Calculated properties

HCl-assisted H$_{2}$O$_{2}$ oxidation of the Si–H bond in Si(SiH$_{3}$)(OH)$_{2}$-H in water (Si cluster model), 3 further explicit waters, etchant at 1 mol/L, its parts already together, an alternative to the lowest path found, one-step oxidation | ωB97M-V/SMD//B3LYP-D4 (remark: this method missed its lab check; probably too high, as this functional overestimates saddles with a long O-O bond) | Gibbs energy barrier at 25 °C (largest rise from the reactants or any minimum reached first) 122.1 kJ/mol
the aqueous cleavage of the Si-O bond of SiF3-OSiF3 (a cluster model of SiO2) by water (helped by H3PO4), 3 further explicit waters, etchant at 1 mol/L, associative path | LC-ωPBE-D3(BJ)/SMD//B3LYP-D4 (remark: this method missed its lab check) | Gibbs energy barrier at 25 °C (largest rise from the reactants or any minimum reached first) 34.7 kJ/mol | log10 of the Eyring rate per bond in s⁻¹ (25 °C, 1 mol/L of etchant) 6.7
Si-N bond cleavage in SiF$_{3}$-N(SiH$_{3}$)$_{2}$ (silicon nitride cluster model) by H$_{2}$O$_{2}$ in water, O-O bond of H$_{2}$O$_{2}$ retained, 3 further explicit waters, etchant at 1 mol/L, an alternative to the lowest path found, associative path | ωB97M-V/SMD//B3LYP-D4 (remark: this method missed its lab check; ωB97M-V's Si-N barriers are far below those from measured etch rates) | Gibbs energy barrier at 25 °C (largest rise from the reactants or any minimum reached first) 55.0 kJ/mol
cleavage of the Zr-O bond in ZrF$_{3}$-OSi(OH)$_{3}$ (a model cluster for Zr silicate) by aqueous HCl, 3 further explicit waters, etchant at 1 mol/L, its parts already together, an alternative to the lowest path found, a path on which the metal first binds the new group | LC-ωPBE-D3(BJ)/SMD//B3LYP-D4 (remark: this method missed its lab check; the metal has fewer neighbors than in many solids, so may react far more easily than its film; the metal may hold too few waters; ωB97M-V's barriers on metals are below measured ones; forms with a further bridge, which can be much lower, were left out) | Gibbs energy barrier at 25 °C (largest rise from the reactants or any minimum reached first) 42.4 kJ/mol
HF/HCl-induced Si–N scission in Si(CH$_{2}$SiH$_{3}$)(OH)$_{2}$-NHSiH$_{3}$ (a cluster mimicking SiCN) in aqueous medium, 3 further explicit waters, etchant at 1 mol/L, its parts already together, associative path | ωB97M-V/C-PCM//B3LYP-D4 (remark: this method missed its lab check; ωB97M-V's Si-N barriers are far below those from measured etch rates) | Gibbs energy barrier at 25 °C (largest rise from the reactants or any minimum reached first) 22.8 kJ/mol | log10 of the Eyring rate per bond in s⁻¹ (25 °C, 1 mol/L of preassociated etchant) 8.8
the aqueous cleavage of the B-O bond of BF2-OSi(OH)3 (a cluster model of borosilicate glass) by HF with HCl, 3 further explicit waters, etchant at 1 mol/L, its parts already together, associative path | ωB97M-V/SMD//B3LYP-D4 (remark: this method missed its lab check; rough, as its top isn't a saddle) | Gibbs energy barrier at 25 °C (largest rise from the reactants or any minimum reached first) 67.3 kJ/mol | log10 of the Eyring rate per bond in s⁻¹ (25 °C, 1 mol/L of preassociated etchant) 1.0
Si–N bond cleavage by aqueous H$_{2}$F$_{3}$⁻ in the silicon nitride cluster model Si(NH$_{2}$)$_{2}$(OH)-NH$_{2}$, 3 further explicit waters, etchant at 1 mol/L, a second alternative to the lowest path found, associative path | LC-ωPBE-D3(BJ)/SMD//B3LYP-D4 (remark: this method missed its lab check; ωB97M-V's Si-N barriers are far below those from measured etch rates) | Gibbs energy barrier at 25 °C (largest rise from the reactants or any minimum reached first) 36.7 kJ/mol
HF-mediated scission, with H$_{3}$O⁺ present, of the Ge-Ge σ bond in GeH(OH)$_{2}$-GeH$_{3}$ in water (cluster model of germanium), 3 further explicit waters, etchant at 1 mol/L, its parts already together, associative path | PBE0-D3(BJ)/SMD//B3LYP-D4 (remark: this method missed its lab check; ωB97M-V's barriers for Ge and SiGe are far above those from measured etch rates) | Gibbs energy barrier at 25 °C (largest rise from the reactants or any minimum reached first, even off the path) 158.8 kJ/mol | log10 of the Eyring rate per bond in s⁻¹ (25 °C, 1 mol/L of preassociated etchant) -15.0
aqueous Si(OH)$_{3}$-OSi(OH)$_{2}$F + OH⁻ reaction (Si–O cleavage, SiO$_{2}$ cluster model), 3 further explicit waters, etchant at 1 mol/L, an alternative to the lowest path found, associative path | PBE0-D3(BJ)/SMD//B3LYP-D4 (remark: this method missed its lab check) | Gibbs energy barrier at 25 °C (largest rise from the reactants or any minimum reached first) 68.4 kJ/mol
aqueous cleavage of the Si-N bond of Si(SiH3)3-NHSiH3 (a cluster model of silicon-rich nitride) by water, 3 further explicit waters, in pure water, associative path | ωB97M-V/SMD//B3LYP-D4 (remark: this method missed its lab check; ωB97M-V's Si-N barriers are far below those from measured etch rates) | Gibbs energy barrier at 25 °C (largest rise from the reactants or any minimum reached first) 102.3 kJ/mol | log10 of the Eyring rate per bond in s⁻¹ (25 °C, in pure water) -5.1
cleavage of the Zn–O bond of the Zn(OH)(H$_{2}$O)$_{2}$–OGa(OH)$_{2}$(H$_{2}$O) cluster by H$_{3}$PO$_{4}$ in aqueous solution (model of In, Ga, Zn or Sn oxide, e.g. IGZO or ITO), 3 further explicit waters, etchant at 1 mol/L, a path on which the metal first binds the new group | r2SCAN-D4/SMD//B3LYP-D4 (remark: this method missed its lab check; the metal has fewer neighbors than in many solids, so may react far more easily than its film; the metal may hold too few waters; ωB97M-V's barriers on metals are below measured ones; forms with a further bridge, which can be much lower, were left out) | Gibbs energy barrier at 25 °C (largest rise from the reactants or any minimum reached first) 27.1 kJ/mol | log10 of the Eyring rate per bond in s⁻¹ (25 °C, 1 mol/L of etchant) 8.0
aqueous cleavage of the Si-H bond in Si(SiH$_{3}$)$_{2}$(OH)-H (Si cluster model) by HF with H$_{3}$O⁺, 3 further explicit waters, etchant at 1 mol/L, its parts already together, associative path | DLPNO-CCSD(T)/CBS//B3LYP-D4 plus ωB97M-V/SMD solvation (remark: this method missed its lab check) | Gibbs energy barrier at 25 °C (largest rise from the reactants or any minimum reached first) 74.6 kJ/mol | log10 of the Eyring rate per bond in s⁻¹ (25 °C, 1 mol/L of preassociated etchant) -0.3
reaction of HF with YCl$_{2}$(H$_{2}$O)–OY(OH)$_{2}$(H$_{2}$O) (model compound for Y$_{2}$O$_{3}$) that cleaves the Y–O linkage in aqueous solution, 3 further explicit waters, etchant at 1 mol/L, a path on which the metal first binds the new group | PBE0-D3(BJ)/SMD//B3LYP-D4 (remark: this method missed its lab check; another path, with a much lower barrier, may be taken instead; the metal has fewer neighbors than in many solids, so may react far more easily than its film; the metal may hold too few waters; ωB97M-V's barriers on metals are below measured ones; forms with a further bridge, which can be much lower, were left out) | Gibbs energy barrier at 25 °C (largest rise from the reactants or any minimum reached first) 42.4 kJ/mol | log10 of the Eyring rate per bond in s⁻¹ (25 °C, 1 mol/L of etchant) 5.4
aqueous etch step in which acetic acid breaks the Mo-O bond of the MoO$_{3}$ model cluster MoO$_{2}$(OH)-OMoO$_{2}$OH, 3 further explicit waters, etchant at 1 mol/L, a second alternative to the lowest path found, a path on which the metal first binds the new group | LC-ωPBE-D3(BJ)/SMD//B3LYP-D4 (remark: this method missed its lab check; the metal has fewer neighbors than in many solids, so may react far more easily than its film; the metal may hold too few waters; ωB97M-V's barriers on metals are below measured ones; forms with a further bridge, which can be much lower, were left out) | Gibbs energy barrier at 25 °C (largest rise from the reactants or any minimum reached first) 56.0 kJ/mol
the aqueous cleavage of the Si-O bond of Si(CH3)2(OH)-OSiH3 (a cluster model of a low-k organosilicate) by H2PO4⁻, 3 further explicit waters, etchant at 1 mol/L, an alternative to the lowest path found, direct path with no adduct | r2SCAN-D4/SMD//B3LYP-D4 (remark: this method missed its lab check) | Gibbs energy barrier at 25 °C (largest rise from the reactants or any minimum reached first) 94.6 kJ/mol
Si-Si bond cleavage in Si(SiH$_{3}$)F$_{2}$-SiH$_{3}$ (a cluster model of silicon) by OH⁻ in aqueous solution, 4 further explicit waters, etchant at 1 mol/L, an alternative to the lowest path found, associative path | ωB97M-V/SMD//B3LYP-D4 (remark: this method missed its lab check) | Gibbs energy barrier at 25 °C (largest rise from the reactants or any minimum reached first) 42.6 kJ/mol